compound & symmetry & system & method & remark & result \\
\hline
delafossite CuRhO2 & R-3m & self-trapped hole & r2SCAN & no self-trapped carrier was found & self-trapping energy 0.00 eV \\
Ba3MgSb2O9 & P63/mmc & self-trapped electron & r2SCAN & - & self-trapping energy 0.42 eV; E$_{c}$ − E$_{t}$ 2.11 eV; lattice deformation energy 1.69 eV \\